At the binary-encounter-Bethe (BEB) theory on Hartree-Fock orbitals with an ωB97M-V threshold level, gaseous GeMe3(OH) (name: hydroxytrimethylgermane) (remark: this method missed its lab check) shows a σ_max (total electron-impact ionization) of 13.6 Å².

At the r²SCAN+rVV10 level, a 3-atom Ru cluster on Si(111), with one CH3 on each top Si atom (lowest flat-lying form) (remark: may include a change of the surface itself; an atom lies within the surface; the lowest form lies wholly beneath the top layer; the flat form isn't level) shows a min. d(Ru–Ru), intracluster of 2.82 Å, a closest contact with a surface Si atom of 2.31 Å, a sum of the Hirshfeld spin moments of the cluster atoms of 0.4 μB and an adhesion energy of the cluster to the support, without cluster relaxation energy (positive = attractive) of 13.17 eV.